With rev-vdW-DF2//r2SCAN+rVV10, we obtain for the reaction O-H* + HfCpCl3 → O-Hf(C5H5)Cl2* + HCl (HfCpCl3 = trichloro(cyclopentadienyl)hafnium) on OH-covered Cu₂O(100) (5.6 bridging OH per nm²), a model for native Cu oxide (1.43 nm² supercell) (remark: r2SCAN+rVV10 missed its lab check on barriers; includes a rearrangement of the surface) an activation energy from the adsorbed state of 0.65 eV.